Computed values

Formula	Symmetry	System	Method	Remark	Result
baddeleyite-type hafnium oxide	-	Mn<sub>Hf</sub> defect, total magnetic moment 5 μB for q = +2 and 4 μB for q = +1	DD-r²SCAN	the spin is unsure; from an extrapolated curve; such values missed their lab check	relaxation energy (charge +2, from the geometry of charge +1) 1.10 eV; Huang Rhys factor (charge +2, from the geometry of charge +1) 35
α-quartz silica	-	Mg<sub>Si</sub>-H<sub>i</sub>, total magnetic moment 1 μB for q = 0 and 0 μB for q = -1	HSE	such values missed their lab check	relaxation energy (charge 0, from the geometry of charge -1) 1.02 eV; relaxation energy (charge -1, from the geometry of charge 0) 1.54 eV
4H-silicon carbide	-	N<sub>i</sub> defect, spin state with total moment 1 μB for defect charge 0 and 0 μB for defect charge -1, metastable form of the defect at charge -1	DD-r²SCAN	such values missed their lab check	relaxation energy (charge 0, from the geometry of charge -1) 1.11 eV; Huang Rhys factor (charge 0, from the geometry of charge -1) 23; effective phonon energy (charge 0, along the 0/-1 configuration coordinate) 45 meV; relaxation energy (charge -1, from the geometry of charge 0) 0.74 eV; Huang Rhys factor (charge -1, from the geometry of charge 0) 13; effective phonon energy (charge -1, along the 0/-1 configuration coordinate) 52 meV
baddeleyite (zirconia)	-	Os<sub>Zr</sub> defect, spin state with total moment 1 μB for defect charge -3 and 0 μB for defect charge -4, metastable form of the defect at charge -4	DD-r²SCAN	one charge is never the lowest (negative U); it has rearranged away from the named sites; such values missed their lab check	relaxation energy (charge -3, from the geometry of charge -4) 0.82 eV; Huang Rhys factor (charge -3, from the geometry of charge -4) 17; effective phonon energy (charge -3, along the -3/-4 configuration coordinate) 39 meV; relaxation energy (charge -4, from the geometry of charge -3) 0.75 eV; Huang Rhys factor (charge -4, from the geometry of charge -3) 16; effective phonon energy (charge -4, along the -3/-4 configuration coordinate) 38 meV
zinc-blende Si<sub>0.5</sub>Ge<sub>0.5</sub>	F-43m	Si<sub>i</sub> defect, atomically ordered alloy, net magnetization 1 μB/cell (q = +1), 0 μB/cell (q = 0)	HSE	one charge is never the lowest (negative U); such values missed their lab check	relaxation energy (charge +1, from the geometry of charge 0) 0.27 eV; relaxation energy (charge 0, from the geometry of charge +1) 0.43 eV
beta-silicon nitride	-	Al<sub>Si</sub> defect, total magnetic moment 1 μB for q = 0 and 0 μB for q = -1	r²SCAN	from an extrapolated curve; such values missed their lab check	relaxation energy (charge 0, from the geometry of charge -1) 0.34 eV; Huang Rhys factor (charge 0, from the geometry of charge -1) 5.0
wurtzite gallium nitride	P6<sub>3</sub>mc	Ge<sub>Ga</sub>-H<sub>i</sub>, spin state with total moment 1 μB for defect charge +1 and 0 μB for defect charge 0, metastable form of the defect at charge 0	DD-r²SCAN	one charge is never the lowest (negative U); the pair isn't bound at some charges; such values missed their lab check	relaxation energy (charge +1, from the geometry of charge 0) 0.86 eV; Huang Rhys factor (charge +1, from the geometry of charge 0) 22; effective phonon energy (charge +1, along the +1/0 configuration coordinate) 35 meV; relaxation energy (charge 0, from the geometry of charge +1) 0.85 eV; Huang Rhys factor (charge 0, from the geometry of charge +1) 21; effective phonon energy (charge 0, along the +1/0 configuration coordinate) 36 meV
α-alumina	R-3c	Se<sub>O</sub> defect, spin state with total moment 1 μB for defect charge +3 and 0 μB for defect charge +2, metastable form of the defect at charge +3	HISS	one charge is never the lowest (negative U); such values missed their lab check	relaxation energy (charge +3, from the geometry of charge +2) 1.41 eV; Huang Rhys factor (charge +3, from the geometry of charge +2) 31; effective phonon energy (charge +3, along the +3/+2 configuration coordinate) 38 meV; relaxation energy (charge +2, from the geometry of charge +3) 1.72 eV; Huang Rhys factor (charge +2, from the geometry of charge +3) 36; effective phonon energy (charge +2, along the +3/+2 configuration coordinate) 41 meV
β-gallium oxide	-	V<sub>O</sub>-H<sub>i</sub>, 4-fold Ga-coordinated O site, mean distance 2.01 Å, total magnetic moment 0 μB for q = +3 and 1 μB for q = +2, metastable configuration for q = +2	HISS	one charge is never the lowest (negative U); the pair isn't bound at some charges; such values missed their lab check	relaxation energy (charge +3, from the geometry of charge +2) 1.32 eV; Huang Rhys factor (charge +3, from the geometry of charge +2) 28; effective phonon energy (charge +3, along the +3/+2 configuration coordinate) 42 meV; effective phonon energy (charge +2, along the +3/+2 configuration coordinate) 41 meV
diamond cubic silicon	Fd-3m	Fe<sub>i</sub>-H<sub>i</sub>, spin state with total moment 2 μB for defect charge +1 and 3 μB for defect charge 0, metastable form of the defect at charge +1	HSE	such values missed their lab check	relaxation energy (charge +1, from the geometry of charge 0) 0.09 eV; Huang Rhys factor (charge +1, from the geometry of charge 0) 4.3; effective phonon energy (charge +1, along the +1/0 configuration coordinate) 22 meV; relaxation energy (charge 0, from the geometry of charge +1) 0.10 eV; Huang Rhys factor (charge 0, from the geometry of charge +1) 4.4; effective phonon energy (charge 0, along the +1/0 configuration coordinate) 22 meV
wurtzite AlN	P63mc	N on Al's site, net spin 2 μB at charge -2 and 1 μB at charge -3, in a metastable form at charge -3	r²SCAN	such values missed their lab check	relaxation energy (charge -2, from the geometry of charge -3) 1.07 eV; Huang Rhys factor (charge -2, from the geometry of charge -3) 29; effective phonon energy (charge -2, along the -2/-3 configuration coordinate) 32 meV; relaxation energy (charge -3, from the geometry of charge -2) 1.52 eV; Huang Rhys factor (charge -3, from the geometry of charge -2) 21; effective phonon energy (charge -3, along the -2/-3 configuration coordinate) 67 meV
zinc-blende GaAs	F-43m	Cr on Ga's site, net spin 3 μB at charge 0 and 4 μB at charge -1	DD-r²SCAN	such values missed their lab check	relaxation energy (charge 0, from the geometry of charge -1) 0.13 eV; Huang Rhys factor (charge 0, from the geometry of charge -1) 9.2; effective phonon energy (charge 0, along the 0/-1 configuration coordinate) 13 meV; relaxation energy (charge -1, from the geometry of charge 0) 0.13 eV; Huang Rhys factor (charge -1, from the geometry of charge 0) 8.9; effective phonon energy (charge -1, along the 0/-1 configuration coordinate) 13 meV
IGZO (InGaZnO<sub>4</sub>)	P2/m	Re<sub>Ga</sub> defect, ordered-cation model, N↑ − N↓ equivalent to 0 μB at q = +4 and 1 μB at q = +3	HSE	such values missed their lab check	relaxation energy (charge +4, from the geometry of charge +3) 0.93 eV; Huang Rhys factor (charge +4, from the geometry of charge +3) 27; effective phonon energy (charge +4, along the +4/+3 configuration coordinate) 29 meV; relaxation energy (charge +3, from the geometry of charge +4) 1.01 eV; Huang Rhys factor (charge +3, from the geometry of charge +4) 28; effective phonon energy (charge +3, along the +4/+3 configuration coordinate) 31 meV
wurtzite zinc oxide	-	V<sub>O</sub>-V<sub>O</sub>, total magnetic moment 1 μB for q = +3 and 0 μB for q = +2	HSE	one charge is never the lowest (negative U); the pair isn't bound at some charges; such values missed their lab check	relaxation energy (charge +3, from the geometry of charge +2) 0.99 eV; Huang Rhys factor (charge +3, from the geometry of charge +2) 63; effective phonon energy (charge +3, along the +3/+2 configuration coordinate) 13 meV; relaxation energy (charge +2, from the geometry of charge +3) 1.07 eV; Huang Rhys factor (charge +2, from the geometry of charge +3) 49; effective phonon energy (charge +2, along the +3/+2 configuration coordinate) 19 meV